Co₂PdNi₂ (I4/mmm), (110)-oriented surface, t_film = 3.6 Å / PBEsol / γ_surf 2.40 J/m^2
PtCu3 (Pm-3m), (111) surface, 10.6 Å film / MEAM (force field) / γ_surf 1.38 J/m^2